Computed values

compound  space group  method  frequency of the lowest Γ-point optical mode (negative values denote imaginary frequencies) [1/cm]
Hf2Si3C5  I-4m2  MACE-MPA-0 (machine-learned potential)  56.18